Calculated properties

formula & system & method & remark & decimal log of the ratio of uptake rates on TiN(100) and on SiO$_{2}$ at 250 °C \\
\hline
clean TiN(100) vs. a-SiO$_{2}$ with 4.1 OH/nm² & initial uptake of MoCl5 after the inhibitor pyrrole (100 Pa; a full layer wherever it stays), precursor at 10 Pa & transition-state theory on r2SCAN+rVV10 (no better than guessing on published processes) & this method missed its lab check on sticking probabilities; first steps on ideal surfaces, not a film's selectivity; one patch of a glass that a learned potential made; the slab has a lower form; this approach missed its lab check on selectivity; uptake on SiO2 is rough & 1.0 \\